DFT results

crystal  system  method  remark  result
excess Be atom in non-crystalline TaN  relaxed from the largest voids, site-averaged  r²SCAN  a learned potential made the glass  Be magnetic moment at the energy minimum 0.0 μB; first-neighbour distance of the Be atom at its local energy minimum 1.68 Å
excess Be atom in non-crystalline WN  relaxed from the largest voids, site-averaged  r²SCAN  a learned potential made the glass  on-site magnetic moment of beryllium at the saddle point of the lowest-activation-energy hop 0.0 μB; d_min(Be–X), X = any atom, at the lowest-energy-barrier saddle point 1.64 Å